Computed values

Within PBEsol on r²SCAN+rVV10 geometries, perovskite-structured NaTaO₃ ((001) film at 0% biaxial strain, space group Pnma, pseudocubic axes a ≤ b) (remark: not checked against measurements) is found to have a site-averaged aa component of the Na Born effective charge tensor of 1.08 e, a mean Born effective charge Z*bb of Na of 1.07 e, a ⟨Z*cc⟩ of Na of 1.07 e, a site-averaged aa component of the Ta Born effective charge tensor of 8.32 e, a mean Born effective charge Z*bb of Ta of 8.30 e and a ⟨Z*cc⟩ of Ta of 8.30 e.